r2SCAN meta-GGA run on Al1 Fr2 Sb2 (No. 15), Va_Al^{×} defect, 30-atom cell finished: density of states within about 0.4 eV of the Fermi level = 0.526 states/eV per atom
DFT-LDA run on Te2 Y6 Zn1 (No. 189) finished: density of states within about 0.4 eV of the Fermi level = 1.272 states/eV per atom
SCAN+rVV10 run on WMoGe2Si2 (Amm2) finished: density of states within about 0.4 eV of the Fermi level = 0.149 states/eV per atom
r2SCAN meta-GGA run on Al3 Mo1 Ti4 (No. 8) finished: density of states within about 0.4 eV of the Fermi level = 0.773 states/eV per atom
r²SCAN+SOC run on Cu2In3Ga (P-4m2) finished: density of states within about 0.4 eV of the Fermi level = 0.301 states/eV per atom
HSE06 hybrid DFT run on Ag1 Mo6 Pt1 (No. 200), Ag_Pt^{×} defect, 32-atom cell finished: density of states within about 0.4 eV of the Fermi level = 0.659 states/eV per atom
rev-vdW-DF2 run on C15 TiCr2 finished: density of states within about 0.4 eV of the Fermi level = 0.709 states/eV per atom
DFT (PBEsol) run on Ag8Al3Ga (Cm) finished: density of states within about 0.4 eV of the Fermi level = 0.271 states/eV per atom, energy of mixing from Ag2Al and Ag2Ga in the Cmmm structure = 1.891 meV/atom